DFT results

Compound, System, Method, Remark, Conduction band minimum below the vacuum level [eV]
TiSnS4, 2D slab, PW91, -, 6.38
ordered Sb2Se1.5Te1.5, "2D slab, uniaxial strain of +2.25% parallel to the shortest primitive vector, no Poisson relaxation", HSE06@PBE, -, 4.66
ordered W0.5Mo0.5Se2, "2D slab, biaxial in-plane strain ε = +2%", PBEsol, -, 3.95
ZnSn3O4, "2D slab, lattice fixed to that of CdSn3O4", HSE06, doubtful, 2.35
ordered W0.5Mo0.5O3, 2D slab, LDA, doubtful, 6.90
SrBrI, 2D slab, PBEsol, doubtful, 2.29
BaIn2Te4, 2D slab, PBEsol, -, 5.09
GeSSe, 2D slab, MS2, doubtful, 5.82
Sb4Se5S, "sheet, +0.8% uniaxial strain in its plane, at right angles to a shortest lattice vector", r²SCAN, -, 4.59
MgSn2O3, "2D slab, uniaxial ε = +4% along the shortest lattice translation", LDA, -, 2.77
InSbSTe2, "2D slab, lattice fixed to that of BiSbSTe2", PBE, doubtful, 4.56
SnSSe, "2D slab, uniaxially strained in-plane by +1.5%, normal to a shortest lattice vector", vdW-DF2, doubtful, 6.19
Sb2SeTe2, 2D slab, PBE, doubtful, 4.22
Hf2ZrS4Se2, "2D slab, uniaxial ε = +0.8% along the shortest lattice translation", PBE, -, 5.12
Sb4S3Se3, "sheet, +2% biaxial strain in its plane", HSE06, doubtful, 4.64
HfPtS2Se2, "2D slab, biaxial in-plane strain ε = +1.6%", r²SCAN, doubtful, 5.24
SnGeSe2, "sheet, +3% biaxial strain in its plane", LDA, -, 4.15
CdZnCl4, sheet, PBEsol, -, 3.61
InOCl, "sheet, +1.2% biaxial strain in its plane", PBE+D3(BJ), -, 5.26
GeO, sheet, PBE, -, 3.05
WSSe, 2D slab, HSE06@PBE, doubtful, 2.87
ordered W0.5Mo0.5S1.5Se0.5, 2D slab, LDA, doubtful, 4.48
WMoS4, sheet, PBEsol, -, 4.15
CdSeMoO6, "2D slab, biaxial in-plane strain ε = +1%", r²SCAN, -, 5.13
PbSnO2, "sheet, +1.5% uniaxial strain along a shortest lattice vector, other dimensions held", r²SCAN, doubtful, 3.15
Mo2SSe3, "sheet, +3.2% uniaxial strain along a shortest lattice vector, other dimensions held", HSE06@PBE, doubtful, 3.49
germanium monoselenide, 2D slab, PBE+SOC, -, 3.33
Cu2WS2Se2, "sheet, +0.8% biaxial strain in its plane", PBE, doubtful, 4.17
Sb2Se2Te, 2D slab, r²SCAN, doubtful, 4.63
tungsten telluride, "2D slab, biaxial in-plane strain ε = +1.6%", PBE0@PBE, -, 3.07
ordered ZrSe1.5S0.5, 2D slab, LAK, -, 5.13
vanadium(III) oxybromide, 2D slab, r²SCAN, -, 5.29